Simulation summary

crystal & space group & case & functional & result \\
\hline
MgYAuCu & F$\bar{4}$3m & - & r²SCAN & near-Fermi-level density of states (DOS, window half-width ≈ 0.4 eV) 0.567 states/eV per atom \\
TaPdZn2 & P4/mmm & - & AM05 & near-Fermi-level density of states (DOS, window half-width ≈ 0.4 eV) 0.441 states/eV per atom \\
Ta$_{3}$S$_{2}$ & I4/mmm & - & r²SCAN+rVV10 & near-Fermi-level density of states (DOS, window half-width ≈ 0.4 eV) 0.470 states/eV per atom \\
B-V$_{2}$O$_{5}$ & C2/c & Re dopant on a vanadium site, 1/8 substitution & SCAN+rVV10 & total spin moment m$_{s}$ of the cell 2 Bohr magnetons; largest local spin magnetic moment μ$_{spin}$ 0.794 Bohr magnetons \\